crystal & symmetry & system & theory & remark & result \\
\hline
PbHg3STe3 & R3m, #160 & - & MVS & - & calculated band-gap energy 0.39 eV \\
Sc6MoO12 (scandium molybdenum oxide) & R-3, #148 & - & r2SCAN & - & calculated direct gap Eg,dir 2.928 eV \\
intermetallic CuCoAl & P-62m, #189 & - & SevenNet-l3i5 (machine-learned potential) & without LO-TO splitting & ω_max(Γ) 356 cm⁻¹ \\
MnHgSSe & P3m1, #156 & - & PBEsol+SOC & not the ground state & magnetic moment 1.24 μB/atom \\
La2Te2S & R-3m, #166 & -3% biaxial strain in the (0001) plane & HSE06+D3 & - & strain perpendicular to the (0001) plane 2.042 % \\
KNiRhCl6 (potassium nickel rhodium chloride) & P-31c, #163 & - & LDA & doubtful: it includes the strain energy of another functional's geometry & total-energy difference E − E(ordered P312) -0.055 meV/atom \\
CdSiSbAs & I212121 & - & PBE0 & - & calculated direct gap Eg,dir 1.391 eV \\
Rh4CuZnGa2 & I4mm & - & PET-MAD-S 1.6 (machine-learned potential) & - & transverse acoustic velocity vT in polycrystalline form 2.776 km s⁻¹; Debye temperature derived from elastic moduli 390.7 K \\
C4H7BrINSe2 & Cc, #9 & - & r2SCAN & - & electron band mass 6.74 m₀ \\
MoZrCN & P4mm & - & PBEsol & - & mean atomic volume 11.1 Å^3/atom \\
CrNbN2 (chromium niobium nitride) & Cm, #8 & - & PBEsol & - & magnetic moment 0.00 μB/atom \\
Sc3Ti3P2As3Sb & Cm & - & r2SCAN & - & density of states within about 0.4 eV of the Fermi energy 0.424 states/eV per atom \\